| Formula | Space group | Case | Functional | Remark | Result |
|---|---|---|---|---|---|
| YAu4 | No. 12 | - | optB88-vdW | - | mean density of states in a window of roughly ±0.4 eV centred on E_F 0.280 states/eV per atom |
| InGaAlAs3 | No. 5 | Ga_As^{×} (next to 2 Al, 1 Ga and 1 In), 36-atom host supercell, chemical potentials taken from the elemental phases | SCAN+rVV10 | doubtful: it includes the strain energy of another functional's geometry | defect formation energy 2.51 eV |